Simulation summary

Formula & Symmetry & Functional & Remark & Highest optical phonon frequency at Γ [cm-1] \\
\hline
Cd7ZnS6Se2 & P3m1 & SevenNet-0 (machine-learned potential) & without LO-TO splitting & 281 \\